Computed values

Compound, Symmetry, Method, Result, experimental value
monoclinic Na2ZnGeO4, "Pc, monoclinic", HSE06, computed minimum direct band gap 4.62 eV, -
α-TiNI, -, HSE06, computed minimum direct band gap 0.59 eV, -
tetragonal TiSnOF4, "P4, tetragonal", HSE06, computed minimum direct band gap 4.81 eV, -
rhombohedral NbSCl, "R3m, rhombohedral", HSE06, computed minimum direct band gap 1.63 eV, -
KCO2(NO3), P1, HSE06, computed minimum direct band gap 5.39 eV, -
spinel HgCr2O4, -, HSE06, computed minimum direct band gap 3.13 eV; computed band gap with SOC 2.44 eV; mass per unit volume 7.52 g/cm3, density = 7540 kg/m³ (cubic F)
orthorhombic BaAuAs, "Cmcm, orthorhombic", HSE06, computed minimum direct band gap 0.28 eV; computed band gap with SOC 0.25 eV, -
Si3H, P-3m1, HSE06, computed minimum direct band gap 2.08 eV, -
rhombohedral (AsI3)(PI3), "R3, rhombohedral", HSE06, computed minimum direct band gap 2.70 eV, -
rhombohedral ordered In0.5Ga0.5Te, "R3m, rhombohedral", HSE06+D3, computed minimum direct band gap 0.84 eV; mass per unit volume 5.87 g/cm3; E_compound − E_competing phases 23 meV atom⁻¹, -
anti-Ruddlesden-Popper Ca4Sb2O, I4/mmm, HSE06, computed minimum direct band gap 1.86 eV, -
rhombohedral Tl3AsSe3, "R3m, rhombohedral", HSE06, computed minimum direct band gap 1.02 eV, band gap = 1.3 eV
cubic Pb2PoSe, "Fd-3m, cubic", HSE06, computed minimum direct band gap 0.60 eV, -
orthorhombic TlBaI3, "Pnma, orthorhombic", r2SCAN+rVV10, computed minimum direct band gap 3.28 eV, -
orthorhombic RbNaTa2O6, "Amm2, orthorhombic", HSE06, computed minimum direct band gap 3.99 eV, -
Pb2(NO3)F3, Cm, HSE06, computed minimum direct band gap 4.97 eV, -
Li2Pb2O5, C2/m, r2SCAN, computed minimum direct band gap 1.35 eV, -
orthorhombic LiBeAs, "Pnma, orthorhombic", HSE06, computed minimum direct band gap 2.29 eV; mass per unit volume 3.66 g/cm3; E_compound − E_competing phases 19 meV atom⁻¹, "LiBeAs (ZrSiS type, P4/nmm): density = 3.41 g/cm³ (single crystal)"
triclinic Ga2Si4O11, "P1, triclinic", r2SCAN, computed minimum direct band gap 5.18 eV, -
rhombohedral Cs3SbSe4, "R3c, rhombohedral", r2SCAN+rVV10, computed minimum direct band gap 2.05 eV, -
monoclinic Na2Li(SH)3, "Cm, monoclinic", HSE06, computed minimum direct band gap 4.65 eV, -
NaCl-type NaH, -, HSE06, computed minimum direct band gap 5.79 eV, -
monoclinic KTeO2F, "P2_1/m, monoclinic", HSE06, computed minimum direct band gap 4.46 eV, -
karrooite (MgTi2O5), -, HSE06, computed minimum direct band gap 4.53 eV, band gap = 3.4 eV (pseudobrookite)